Computed values

a-InZnO (In:Zn = 1:1), H atom (of a hydroxyl; nearest O at 0.978 and 2.05 Å; its O has In at 2.26 Å (which has 5 O), In at 2.27 Å (6 O), In at 2.37 Å (6 O)) at interstitial H (charge +1; as a hydroxyl; nearest metals In at 2.6 Å, In at 2.7 Å, In at 2.7 Å, In at 2.8 Å and In at 2.9 Å); LAK on r2SCAN geometries (remark: such values missed their lab check, which had only other elements; a learned potential made the glass); quadrupole coupling C_Q of ²H: 0.258 MHz; field-gradient asymmetry η: 0.03
N at the Cu/rock-salt TaN coincidence interface (Cu(111) ∥ TaN(111), Ta-terminated), one solute atom per 0.72 nm², matched at 13:9 surface cells, rotated by 13.9°, TaN strained by -2.3% and -2.3%; r²SCAN (remark: this method missed its lab check; an idealized interface, with no sites tried inside the TaN; the partner has distorted; the conductor would break within itself first); Rice-Wang change in the work of separation per solute atom (negative if embrittling) (solute on the Cu fracture surface): 2.13 eV; change in the work of separation per area (solute on the Cu fracture surface): 0.47 J/m²
4H-CSi [No. 186], complex of B incorporated on the C sublattice and vanadium incorporated on the Si sublattice, 4H polytype, charge 0, on the C site with 4 Si at 1.89 Å and the Si site with 4 C at 1.88 to 1.89 Å, atom: C with 3 Si at 1.88 to 1.89 Å and 1 V at 1.94 Å, 1.9 Å from the defect; r²SCAN; Bader charge of C (ground state): -2.40 e; change in the Bader charge of C (from the perfect crystal): 0.33 e
a-InGaZnO (In:Ga:Zn = 1:1:2), Zn atom (bonded to 4 O at 1.83 to 2.34 Å), defect-free, quenched sample 7; LAK on r2SCAN geometries (remark: such values missed their lab check; a learned potential made the glass); quadrupole coupling C_Q of ⁶⁷Zn: 42.4 MHz
O migration (inward) at ZrSi₂(021) (Si termination), axes c < a < b, the most weakly bound atom of an adsorbed layer of 4.9 O atoms/nm² (3 per cell), with the others left on the surface, from its most stable site up to 2.58 Å deep to that 2.58 to 5.16 Å deep; r2SCAN+rVV10 + harmonic transition-state theory on rescaled rev-vdW-DF2 geometries and vibrations (remark: not checked against measurements); log10 of the rate constant in s⁻¹ (200 °C): -1.2; log10 of the rate constant in s⁻¹ (300 °C): 1.3; log10 of the rate constant in s⁻¹ (400 °C): 3.0
bare Pt(111), ordered monolayer of the phosphonic acid C6H2F5O3P (R-PO(OH)2 → RPO3H* + ½ H2, R = pentafluorophenyl), 4.28 molecules per nm², 2 per cell; r2SCAN+rVV10 on rev-vdW-DF2 geometries (remark: this kind of calculation missed its lab check; such changes were mostly too negative); change in work function on coating: -0.44 eV
reaction Rh(CH₃)(PF₃)₂* + H* → Rh(PF₃)₂* + CH₄* on the Rh(100) surface; optB88-vdW//rev-vdW-DF2 (remark: this method puts whole depositions too far uphill; a bond is so stretched that an adsorbate may be little more than its pieces; a ligand is bound by another atom than usual); reaction energy (each species adsorbed separately): -0.02 eV
monoclinic O₂Zr, Cr incorporated on the Zr sublattice (CrZr), charge -1, spin 3/2, about C1 symmetry, nucleus: Zr with 7 O at 2.05 to 2.31 Å, 3.3 Å from the atom with the most spin; PBEsol on HSE06 geometries (remark: not checked against measurements); quadrupole coupling eQVzz/h of ⁹¹Zr: -28.1 MHz
NO adsorbed on Ru(0001) precovered with 2.5 acac per nm², 1.59 nm² cell, acac: acetylacetonate; rev-vdW-DF2 (remark: this method missed its lab check on clean surfaces); adsorption energy (negative if bound): -2.82 eV
wurtzite BeO [P63mc], B on Be's site, net spin 0 μB at charge -3 and 1 μB at charge -4, in a metastable form at charge -3; DD-r2SCAN (remark: the same atoms are lower as another defect; an unsure charge correction; such values missed their lab check); relaxation energy (charge -3, from the geometry of charge -4): 1.69 eV; Huang Rhys factor (charge -3, from the geometry of charge -4): 23; effective phonon energy (charge -3, along the -3/-4 configuration coordinate): 66 meV; relaxation energy (charge -4, from the geometry of charge -3): 1.96 eV; Huang Rhys factor (charge -4, from the geometry of charge -3): 26; effective phonon energy (charge -4, along the -3/-4 configuration coordinate): 69 meV
a-InZnO (In:Zn = 1:3), O atom (bonded to 2 In and 1 Zn; 3.10 Å from the defect) at an O vacancy (charge 0; the missing O was bonded to 1 In and 3 Zn; nearest metals Zn at 1.6 Å, Zn at 1.8 Å, Zn at 1.8 Å, In at 2.6 Å and Zn at 3.1 Å); r²SCAN (remark: not checked against measurements; a learned potential made the glass; with the core hole its sign may differ); initial-state O 1s binding-energy shift (relative to its element's mean in the defect-free film): -0.57 eV; initial-state O 1s binding-energy shift (relative to the same atom without the defect): 0.14 eV
gaseous SnEt2Cl2, name: dichlorodiethyltin; G0W0@ωB97X-D3(BJ)//ωB97X-D3(BJ) (remark: not checked against measurements); binding energy of occupied level 8 (counted from the highest, with levels of like energy grouped): 13.2 eV; binding energy of occupied level 9 (counted from the highest, with levels of like energy grouped): 13.6 eV; binding energy of occupied level 10 (counted from the highest, with levels of like energy grouped): 14.3 eV; binding energy of occupied level 11 (counted from the highest, with levels of like energy grouped): 15.2 eV; binding energy of occupied level 12 (counted from the highest, with levels of like energy grouped): 15.8 eV; binding energy of occupied level 13 (counted from the highest, with levels of like energy grouped): 16.4 eV
gaseous InMe(NH2), name: amido(methyl)indium; binary-encounter-Bethe (BEB) theory on G0W0 levels//ωB97X-D3(BJ) (remark: not checked against measurements); electron-impact ionization rate coefficient (Maxwellian electrons, kT = 2 eV): 7e-16 m³/s; electron-impact ionization rate coefficient (Maxwellian electrons, kT = 3 eV): 4e-15 m³/s; electron-impact ionization rate coefficient (Maxwellian electrons, kT = 5 eV): 2e-14 m³/s; electron-impact ionization rate coefficient (Maxwellian electrons, kT = 10 eV): 8.7e-14 m³/s
a-InGaO (In:Ga = 1:2), Ga atom (bonded to 4 O at 1.82 to 1.91 Å) (the higher in coupling of 2 such), defect-free, quenched sample 3; LAK on r2SCAN geometries (remark: such values missed their lab check; a learned potential made the glass; the sign means little, as η is near 1); quadrupole coupling C_Q of ⁷¹Ga: 17.6 MHz
Ga₂O₃ in the amorphous phase, O atom (bonded to 3 Ga; 3.88 Å from the defect) at an O vacancy (charge +2; the missing O was bonded to 3 Ga; nearest metals Ga at 1.8 Å, Ga at 2.1 Å, Ga at 2.4 Å, Ga at 2.8 Å and Ga at 3.3 Å); r²SCAN (remark: not checked against measurements; a learned potential made the glass; the structure isn't a minimum in HSE06; includes a lasting rearrangement of the glass; without the cell's charged background, about 0.2 eV higher per unit of positive charge; with the core hole its sign may differ); initial-state O 1s binding-energy shift (relative to its element's mean in the defect-free film): 0.04 eV; initial-state O 1s binding-energy shift (relative to the same atom without the defect): 0.25 eV
GaSb, N incorporated on the Sb sublattice (NSb), neutral; PBEsol (partly with r2SCAN force constants) + T-matrix (remark: not checked against measurements; the host's gap nearly or wholly closes in this functional; sensitive to a small gap between the defect's levels); lowest resonant phonon-scattering frequency (sharp or broad, from the scattering phase shifts): 2.4 THz